Calculated properties

| Compound | Symmetry | Case | Theory | Remark | Result |
|---|---|---|---|---|---|
| gaseous Sc(MeCp) | - | name: (methylcyclopentadienyl)scandium | r2SCAN-D4//ωB97X-D3(BJ) | the singlet is spin-contaminated, so the true gap is probably about twice this | electronic energy of the singlet relative to the triplet 0.19 eV |
| monoclinic HfO2 | - | F-for-O substitution next to a vacancy on the O sublattice (F_O–V_O), charge 0, spin 1/2, on the O site with 4 Hf at a mean 2.20 Å and the O site with 3 Hf at a mean 2.08 Å, about C1 symmetry, nucleus: Hf with 7 O at 2.04 to 2.26 Å, 5.75 Å from the atom with the most spin | r2SCAN on HSE06 geometries | - | net spin on the atom (in its Voronoi cell) 0.010 electrons |
| low-cristobalite SiO2(101) carrying 4.9 single silanol (≡Si–OH) sites per nm² | - | etch step (*O)3Si(NH2) + HCl(g) → (*O)3SiCl + NH3(g) (HCl replacing NH2), simulation cell of 1.63 nm² | HSE06-D3(BJ)//r2SCAN+rVV10 with a ωB97M-V cluster correction | not checked against measurements | reaction energy (from the separated reactants to the separated products) -0.19 eV; reaction energy (from the separated reactants to the adsorbed products, before desorption) -0.40 eV; desorption energy of the gaseous product 0.21 eV |
| a single Mo adatom on Rh(111) | - | - | RPBE | the same calculation in r2SCAN+rVV10 missed its lab check on barriers | hopping diffusion barrier in the easiest direction 0.419 eV |
| a-C:H with a hydrogen content of 36 at.% (simulation cell C96H54) | - | one H2 molecule, at the bottleneck of one cell, 21-membered C ring, centered 1.46 Å from the nearest atom of the unperturbed glass, shortest contact H–H 1.82 Å | r2SCAN+rVV10 | this method missed its lab check on average over such films; the glass is a bond-switching model | barrier to permeation (highest point of the easiest path through the glass, relative to the free gas) 0.62 eV; barrier to diffusion (highest point of the easiest path through the glass, relative to the lowest site) 0.78 eV; zero-point correction to the barrier to permeation 0.11 eV |
| interstitial O in a-InGaZnO4 at a reduced density of 4.75 g/cm³ | - | site of a peroxide dumbbell at defect charge 0, one O lying 1.92 Å from Zn and 2.20 Å from In, its partner 2.14 and 2.31 Å from two In atoms, Fermi level at EC, half of one O2 molecule as reference | HSE06 hybrid DFT | a learned potential made the glass; not checked against measurements, and a related check on crystals missed; one site in one model | formation energy (charge -2) -0.78 eV |
| Cd + Sb system (two neutral atoms in free space) | - | lowest electronic state found, relative to the separated-atom limit | scalar-relativistic r2SCAN | not checked against measurements | interaction energy (1.4 Å apart) 49.27 eV; interaction energy (1.5 Å apart) 32.29 eV; interaction energy (1.6 Å apart) 21.25 eV; interaction energy (1.8 Å apart) 9.124 eV; interaction energy (2 Å apart) 3.720 eV; interaction energy (2.2 Å apart) 1.352 eV |
| ZnF2(110) | - | reaction ZnCl2* → Zn vacancy + ZnCl2(g) at a top Zn atom (originally bonded to 5 F), 1.65 nm² cell | RPBE//r2SCAN+rVV10 | not checked against measurements; a state may be metastable | desorption energy of the etch product 0.66 eV |
| Tc + Bi system (two neutral atoms in free space) | - | lowest-lying state found, central collision (b = 0), energy in the centre-of-mass frame | scalar-relativistic r2SCAN | not checked against measurements; r2SCAN's free Tc atom has a configuration that isn't the lowest in CCSD(T); lacks spin-orbit coupling, which matters here | distance of closest approach (at 1 eV) 2.064 Å; distance of closest approach (at 3 eV) 1.971 Å; distance of closest approach (at 10 eV) 1.792 Å; distance of closest approach (at 30 eV) 1.565 Å; distance of closest approach (at 100 eV) 1.272 Å |
| 180° domain wall parallel to (10-10) in Al0.574Mg0.213Hf0.213N (wurtzite, P6_3mc) | - | IDB* (zigzag) domain wall, one random supercell of 216 sites, no configurational averaging | LDA on r2SCAN+rVV10 geometries | not checked against measurements | wall energy 183 mJ/m²; mean barrier for the wall to move one step, held flat 230 mJ/m² |
| bare W(110) | - | reaction iPrOH → C3H7O* + H* (by C-H scission; iPrOH = isopropanol), 1.13 nm² cell, gas at 10 Pa | transition-state theory on r2SCAN+rVV10 | this method missed its lab check on sticking probabilities; a lower path may exist; assumes that the H is carried off; with estimated vibrations | log10 of the net rate per site in s⁻¹, ignoring competing reactions (150 °C) 4.5; log10 of the net rate per site in s⁻¹, ignoring competing reactions (250 °C) 4.5; log10 of the net rate per site in s⁻¹, ignoring competing reactions (350 °C) 4.4; log10 of the net rate per site in s⁻¹, ignoring competing reactions (450 °C) 4.3 |
| polar orthorhombic (Pca21) HfO2 with Gd on 6.25% of the cation sites and compensating vacancies on 1.56% of the O sites | - | (001) film at -1% biaxial strain, one quasi-random Hf30Gd2O63 cell, single domain, axis 1 the long one and 3 along the polarization as counted from fluorite | DFT (PBEsol) | not checked against measurements | elastic constant C11 401 GPa; elastic constant C22 382 GPa; elastic constant C33 389 GPa; elastic constant C23 135 GPa; elastic constant C13 130 GPa; elastic constant C12 170 GPa |
| substitutional F_N in the a-HfO2-based stack between TiN(001) electrodes, O excess 5.2 nm⁻² | - | interface 1, first electrode layer from the oxide, 1 hafnium and 5 titanium neighbours, N = 8.6×10¹³ cm⁻² | LAK | one site in one model; includes another atom's leaving its site | Bader charge of the F atom -0.85 e |
| cleavage of hydrogen from surface-bound CH3CH(CH3)OH, with CH3CH(CH3)O and H both staying adsorbed, on C54-TiSi2(111) terminated by silicon | - | - | rev-vdW-DF2 | this method missed its lab check | activation barrier from the adsorbed reactant 0.41 eV; energy of the transition state relative to the gas-phase reactant -0.16 eV |
| Ge-I | - | substitutional Sb atom (Sb_Ge), at the measured lattice, charge +1, atom: Ge with 3 Ge at 2.44 to 2.45 Å and 1 Sb at 2.62 Å, 2.6 Å from the defect | r2SCAN ΔSCF | such values missed their lab check; one k-point can split like atoms by about 0.3 eV | core-level Ge 2p binding-energy shift (relative to the perfect crystal) 0.42 eV; initial-state part of the Ge 2p shift (relative to the perfect crystal) 0.44 eV; final-state (screening) part of the Ge 2p shift (relative to the perfect crystal) -0.02 eV |
| Ta(NH3)I3* → TaI3* + NH3* on the N-terminated ε-TaN(10-11) surface | - | - | harmonic transition-state theory on r2SCAN+rVV10//rev-vdW-DF2 | the same calculation in rev-vdW-DF2 missed its lab check on barriers; only an estimate, as no saddle converged | log10 of the forward rate constant in s⁻¹ (200 °C) 6.3; log10 of the forward rate constant in s⁻¹ (300 °C) 7.7; log10 of the forward rate constant in s⁻¹ (400 °C) 8.6; log10 of the backward rate constant in s⁻¹ (300 °C, per site at unit coverages) 0.9 |
| Rb + Hg system (two neutral atoms in free space) | - | lowest electronic state found, relative to the separated-atom limit | scalar-relativistic MP2 | not checked against measurements | interaction energy (1.1 Å apart) 167.9 eV; interaction energy (1.2 Å apart) 110.8 eV; interaction energy (1.3 Å apart) 74.55 eV; interaction energy (1.4 Å apart) 50.99 eV; interaction energy (1.5 Å apart) 35.41 eV; interaction energy (1.6 Å apart) 24.96 eV |
| In4Li5 | P-3m1 | r2SCAN lattice parameters and atomic positions | HSE06 hybrid DFT | - | ballistic conductance per area (across the (0001) plane) 0.315 ×10¹⁵ S/m²; ballistic conductance per area (across the (10-10) plane) 0.304 ×10¹⁵ S/m²; ballistic conductance per area (across the (11-20) plane) 0.306 ×10¹⁵ S/m²; ballistic conductance per area (across the (10-11) plane) 0.301 ×10¹⁵ S/m² |
| vacuum-separated Hf0.5Zr0.5O2 (010) slab containing 6 cation planes and constructed from the non-centrosymmetric orthorhombic structure (space group Pca2_1) | - | polarization along c, alternating Hf and Zr planes, 1 O replaced by NH per 27 Å² cell on each surface | r2SCAN+rVV10 | not checked against measurements; sensitive to the arrangement of H | change from the bulk in the spacing between cation layers 1 and 2 (counted from the face with the higher vacuum level) 7.8 %; change from the bulk in the spacing between cation layers 2 and 3 (counted from the face with the higher vacuum level) -0.3 %; change from the bulk in the spacing between cation layers 3 and 4 (counted from the face with the higher vacuum level) 0.2 %; change from the bulk in the spacing between cation layers 4 and 5 (counted from the face with the higher vacuum level) -0.3 %; change from the bulk in the spacing between cation layers 5 and 6 (counted from the face with the higher vacuum level) 8.0 % |
| alpha-Al2O3 | - | As-for-Al substitution (As_Al), charge state -2, As relaxed off-center | r2SCAN meta-GGA | - | displacement of As from the lattice site 0.83 Å |
| ScBiO3 | R3c | - | DFT (PBEsol) | this method missed its lab check | calculated band gap 3.08 eV |
| hydroxylated m-ZrO2(-111) surface at a bridging OH coverage of 4.5 nm⁻² | - | gain peak (mostly the symmetric C-H stretch of CH3 bonded to Si) in the infrared difference spectrum (after less before, reacting groups only, field normal to the surface, 20 cm-1 line width) of the step O-H* + SiMe3(NMe2) → O-SiMe3* + HNMe2, in-plane cell area of 1.3 nm² | r2SCAN+rVV10 | such values missed their lab check in r2SCAN+rVV10; the product may have lower forms | harmonic wavenumber 3005 cm-1 |
| SiC | F-43m | V on Si's site at the coherent twin boundary on (111), rotation-type twin, total supercell charge +1 | PBEsol on r2SCAN geometries | not checked against measurements | segregation energy (on the site nearest the fault plane, negative if bound, from the side of the polar fault on which the guest's energy is lower) 0.119 eV; segregation energy (on the lowest site near the fault, negative if bound, from the side of the polar fault on which the guest's energy is lower) 0.031 eV |
| amorphous Ta2O5 with 4.7 OH per nm² | - | reaction OH* + EtOH → OEt* + H2O (EtOH = ethanol), 1.27 nm² cell | optB88-vdW//r2SCAN+rVV10 | not checked against measurements; one patch of a glass that a learned potential made; the slab has a lower form | reaction energy (from the separated reactants to the adsorbed products) -0.99 eV; reaction energy (from the separated reactants to the separated products) -0.37 eV; desorption energy of the gaseous product 0.61 eV |